DFT results

With LAK on r2SCAN geometries, we obtain for GaAs (F-43m) with Sc on 6.25% of the Ga sites (1.4×10²¹ cm⁻³) (periodic array of neutral dopants, at the undoped r2SCAN lattice, no spin-orbit coupling) (remark: not checked against measurements) a mean energy of the Sc d level in the conduction band relative to the VBM of 2.66 eV, a lowest energy of the scandium d level in the conduction band, referenced to the top of the valence band of 1.80 eV, an upper edge of the Sc d level in the conduction band relative to the VBM of 4.33 eV, a degree of filling of the Sc d-derived band lying in the conduction band of 0.0 % and a proportion of the scandium d level in the conduction band residing on scandium of 49 %.